Simulation summary

- one Ru-for-Si substitution 5.6 Å deep in ZrSi2(021) with Si termination, setting with b > a > c, off-site relaxation of Ru: rev-vdW-DF2 distance between Ru and the closest Zr atom 2.84 Å